Simulation summary

Task: estimate the rev-vdW-DF2 with HSE06 band edges result for the point defect Ir_Zr in ferroelectric orthorhombic zirconium oxide (chemical potentials referenced to the elemental phases) (remark: not checked against measurements).
Answer: formation energy with Fermi level in mid gap 9.74 eV and most stable charge with Fermi level in mid gap -1 e

Task: estimate the PBEsol on rescaled r2SCAN geometries result for a substrate-free layer, 0.71 nm thick, parallel to the (100) plane of cobalt disilicide (#225) (5 atomic planes, Si termination on each side, ordered O adsorption on the top surface at 7.1 atoms nm⁻², [011] transport at 300 K) (remark: not checked against measurements).
Answer: ballistic conductance per width (Fermi level shifted by -0.2 eV) 6.22 G₀/nm, ballistic conductance per width (Fermi level shifted by -0.1 eV) 6.53 G₀/nm, ballistic conductance per width (Fermi level shifted by +0.1 eV) 5.69 G₀/nm and ballistic conductance per width (Fermi level shifted by +0.2 eV) 5.95 G₀/nm

Q: What does DFT-r2SCAN give for a Ga atom (neighbours O at 1.83, 1.84 and 1.86 Å; H at 1.63 Å; nearest metal Zn at 3.10 Å; 1.63 Å from the defect) at an O vacancy holding one H (charge -1; as H on metal; the missing O was bonded to 1 In, 1 Ga and 1 Zn; nearest metals Zn at 1.6 Å, Ga at 2.1 Å, In at 2.7 Å, In at 3.6 Å and In at 3.7 Å) in amorphous InGaZnO4 of low density (5.24 g/cm³) (remark: such values missed their lab check; a learned potential made the glass; metals trap two of the electrons, and in HSE06 such forms are almost never as stable as charge +1; includes a lasting rearrangement of the glass)?
A: The quadrupole coupling C_Q of ⁷¹Ga is 8.8 MHz and the field-gradient asymmetry η is 0.72.

Task: estimate the rev-vdW-DF2//r2SCAN+rVV10 result for the etch step *RuBr + *Br → RuBr2(g) (the Ru is an adatom, and takes Br from the terrace) on Ru(0001) with 4.0 Br per nm² on its terrace (1.01 nm² cell) (remark: not checked against measurements).
Answer: reaction energy (to the adsorbed products, before desorption) 0.11 eV and reaction energy (to the adsorbed product in its lowest form found) -0.03 eV

Q: What does r2SCAN+rVV10 give for hexagonal wurtzite AlN containing scandium on 25% of cation sites, arranged as whole columns along [0001] (σ = 0, Al36Sc12N48 supercell) (remark: this method missed its lab check)?
A: The electromechanical coupling kt² is 15.2 %.

Task: estimate the RPBE//r2SCAN+rVV10 result for the etch step (*Ge)2(*SiH)GeH + H2O2(g) → (*Ge)(*SiH)GeH(OH) + *Ge(OH) (H2O2 breaking the Ge-Ge back bond) on Si0.5Ge0.5(100)-(2×1), with one H on each dimer atom (surface area of 1.22 nm² per cell) (remark: not checked against measurements; one random arrangement of the alloy).
Answer: adsorption energy before reaction (negative if bound) 0.11 eV and reaction energy (from the separated reactants to the product, at the best site found) -2.17 eV

Q: What does r2SCAN-D4//ωB97X-D3(BJ) give for the gas-phase dissociative electron attachment e⁻ + Te(iPr)Cl → TeCl + iPr⁻ (remark: not checked against measurements)?
A: The thermochemical threshold energy at 0 K is 2.30 eV.

Task: estimate the transition-state theory on ωB97M(2)//PBE0-D3(BJ) result for the gas-phase reaction TiBr4 + HF → TiFBr3 + HBr (remark: not checked against measurements; the barrier from the reactants' complex may be much higher).
Answer: log10 of the rate per molecule in s⁻¹ under 100 Pa of the co-reactant (200 °C) -1.5, log10 of the rate per molecule in s⁻¹ under 100 Pa of the co-reactant (300 °C) -0.6 and log10 of the rate per molecule in s⁻¹ under 100 Pa of the co-reactant (400 °C) 0.1

Task: estimate the harmonic transition-state theory on RPBE//rev-vdW-DF2 result for the reaction Al(acac)(CH3)2* → Al(CH3)2* + acac* on Rh(111) (acac: acetylacetonate) (remark: a bond is so stretched that an adsorbate may be little more than its pieces; the reactant is unbound in this method, so this means little).
Answer: log10 of the forward rate constant in s⁻¹ (200 °C) 5.6, log10 of the forward rate constant in s⁻¹ (300 °C) 7.2 and log10 of the forward rate constant in s⁻¹ (400 °C) 8.3

Q: What does HSEsol give for interstitial H in Cu2O (Pn-3m) (in its lowest form at each charge) (remark: not checked against measurements)?
A: The lowest principal value of the elastic dipole (positive if it expands the crystal) (charge +1, Fermi level at the valence band top) is 4.1 eV, the middle principal value of the elastic dipole (positive if it expands the crystal) (charge +1, Fermi level at the valence band top) is 5.1 eV and the highest principal value of the elastic dipole (positive if it expands the crystal) (charge +1, Fermi level at the valence band top) is 5.7 eV.

Q: What does optB88-vdW//r2SCAN+rVV10 give for a full inhibitor layer of ethanol (bound by EtOH + OH* → C2H5O* + H2O) on amorphous SiO2 with 4.1 OH per nm² (1.45 nm² cell, 3.4 molecules per nm²) (remark: r2SCAN+rVV10 missed its lab check on layers' densities and losses; one patch of a glass that a learned potential made; the slab has a lower form; this layer may not form)?
A: The mean reaction energy per molecule is -0.20 eV and the reaction energy of putting back the most weakly held molecule is -0.08 eV.

Task: estimate the r2SCAN on rescaled RPBE geometries result for the bound vacancy–oxygen pair in nickel (#225) (ferromagnetic phase, vacancy content at equilibrium, exposed to 1 bar of H2O and 1 bar of H2, barring compound precipitation) (remark: not checked against measurements; this functional tends to overestimate metals' moments).
Answer: log10 of the solubility in O atoms per host atom (100 °C) -41.0, log10 of the solubility in O atoms per host atom (400 °C) -23.1 and log10 of the solubility in O atoms per host atom (800 °C) -14.6

Task: estimate the r2SCAN+rVV10 result for antipolar o-HfO2 (Pbca) with 3.12% Pb cation substitution compensated by 1.56% vacancies on the O sublattice (zero external stress, random alloy modelled by one Hf31PbO63 SQS).
Answer: effective coordination number of Pb 6.0, mean bond length of Pb 2.426 Å, effective coordination number of Hf 6.7, mean bond length of Hf 2.131 Å, effective coordination number of O 3.4 and mean bond length of O 2.131 Å

Q: What does DFT-PBEsol give for the band of the C-C stretch of CH bonded to two C and Hf (mixed with the bend of CH bonded to two C and Hf; the highest in wavenumber of 3 such; one mode per cell) at the reacting site after the step N-H* + Hf(MeCp)2Me(OMe) → N-Hf(MeCp)2(OMe)* + CH4 on β-Si3N4(0001) with surface densities of 6.0 nm⁻² for NH2 and 6.0 nm⁻² for NH (in-plane cell area of 1.5 nm²) (remark: not checked against measurements; the product may have lower forms)?
A: The infrared intensity (per cell, field normal to the surface) is 3.5 km/mol.

Task: estimate the ωB97M-V//ωB97X-D3(BJ) result for gaseous HfCp(NH2)2⁺ (cation of: diamido(cyclopentadienyl)hafnium).
Answer: ground-state spin multiplicity 1

Task: estimate the LAK on r2SCAN geometries result for a Ga atom (bonded to 4 O; 3.81 Å from the defect) at an O vacancy (charge 0; the missing O was bonded to 3 In and 1 Zn; nearest metals Zn at 1.6 Å, In at 2.0 Å, In at 2.2 Å, In at 2.4 Å and In at 3.6 Å) in amorphous In-Ga-Zn oxide (In:Ga:Zn = 5:1:3) (remark: such values missed their lab check; a learned potential made the glass; it may ionize in a larger cell).
Answer: quadrupole coupling C_Q of ⁷¹Ga 14.0 MHz